compound  space group  case  theory  remark  result
Bi2PdSrO6  No. 146  Lu at the Sr position (Lu_Sr), 1-in-4 replacement  DFT-PBEsol  doubtful  total spin magnetic moment of the cell 0.481 μ_B; maximum atom-resolved spin moment 0.079 μ_B
CoMn2Si  No. 47  Sb at the Si position (Sb_Si), 1-in-8 replacement  MACE-MPA-0 (machine-learned potential)  -  substitution energy E_sub 2.3 eV
CrZnScO4  No. 74  neutral Sc on the Zn site (Sc_Zn), calculated in a cell of 28 atoms  LDA+U  doubtful  total spin magnetic moment of the cell 0.007 μ_B; maximum atom-resolved spin moment 3.120 μ_B
Cu3Au-type Ir3Ti  -  Pt at the Ti position (Pt_Ti), 1-in-8 replacement  DFT-PBEsol  -  substitution energy E_sub 3.6 eV
Ni2Ti4O  No. 227  Sn at the Ti position (Sn_Ti) (16-fold site), 1-in-16 replacement  DFT-HSE06  doubtful  substitution energy E_sub 1.3 eV
LaInPo2  Amm2  -  DFT-r2SCAN  doubtful: the gap is so narrow that the bands may be inverted  hole conductivity effective mass (directional harmonic mean) 0.166 m₀
Co4W2Nb5Ti  No. 139  -  HSEsol  -  near-Fermi-level density of states (DOS, window half-width ≈ 0.4 eV) 0.491 states/eV per atom; spin polarisation near the Fermi level 38.75 %; maximum atom-resolved spin moment 1.863 μ_B
Fe2Ce2O3S2  No. 139  (100) facet, 7.8-Å-thick slab  DFT-PBEsol  -  net magnetization 0.5 Bohr magnetons per atom
Zn3Sr  No. 12  (100) facet, 10.6-Å-thick slab  DFT-PBEsol  -  near-Fermi-level density of states (DOS, window half-width ≈ 0.4 eV) 0.519 states/eV per atom
HfCu2S3  No. 11  (010) facet, 5.5-Å-thick slab  optB88-vdW  -  ionization energy 5.3 eV
Cu5Rh  No. 65  -  DFT-PBEsol  -  Debye temperature derived from elastic moduli 353.0 K
ZnHg2Te3  No. 119  (100) facet, 11.2-Å-thick slab  PBEsol+D3  -  E_vac − E_CBM 4.3 eV